Calculated properties

When an O atom (bonded to 2 In and 1 Zn; 2.59 Å from the defect) at interstitial H (charge -1; as H on metal; nearest metals Zn at 1.6 Å, In at 2.0 Å, Zn at 2.5 Å, Zn at 2.5 Å and Ga at 3.0 Å) in InGaZnO₄ in the amorphous phase is calculated with HSE06 on r²SCAN geometries (remark: such values missed their lab check; a learned potential made the glass; usually not the lowest form at this charge), the oxygen-17 quadrupolar coupling C_Q is 4.91 MHz.